{"formula": "ordered Ba0.5Ca0.5Au (110) surface", "sg": "Fm-3m, No. 225", "case": "5.3 Å thick layer", "xc": "HSE06", "remark": "doubtful: it includes the strain energy of another functional's geometry", "surface energy [J/m2]": 0.34}
{"formula": "manganese platinum germanide MnPtGe", "sg": "P-6m2, No. 187", "case": "(11-20) surface plane, 4.2 Å thick layer", "xc": "HSE06", "remark": "doubtful: it includes the strain energy of another functional's geometry", "surface energy [J/m2]": 1.18}
{"formula": "intermetallic Sc3CuAl2 (101) surface", "sg": "P4/mmm, No. 123", "case": "9.2 Å thick layer", "xc": "PBEsol", "surface energy [J/m2]": 1.66}
{"formula": "intermetallic La8CuSn2 (010) surface", "sg": "P-1, No. 2", "case": "12.9 Å thick layer", "xc": "HSE06", "remark": "doubtful: it includes the strain energy of another functional's geometry", "surface energy [J/m2]": 0.89}
{"formula": "intermetallic Ti2MoAu (110) surface", "sg": "Fm-3m, No. 225", "case": "4.5 Å thick layer", "xc": "optB88-vdW", "remark": "doubtful: it includes the strain energy of another functional's geometry", "surface energy [J/m2]": 2.02}
{"formula": "intermetallic V2Al3 (100) surface", "sg": "P4/m, No. 83", "case": "9.0 Å thick layer", "xc": "r2SCAN+rVV10", "surface energy [J/m2]": 2.43}
{"formula": "intermetallic Ag5Cu4 (010) surface", "sg": "Fmm2, No. 42", "case": "11.8 Å thick layer", "xc": "SCAN+rVV10", "remark": "doubtful: it includes the strain energy of another functional's geometry", "surface energy [J/m2]": 1.35}
{"formula": "intermetallic CoNi (010) surface", "sg": "Pnma, No. 62", "case": "7.9 Å thick layer", "xc": "HSE06", "remark": "doubtful: it includes the strain energy of another functional's geometry", "surface energy [J/m2]": 1.47}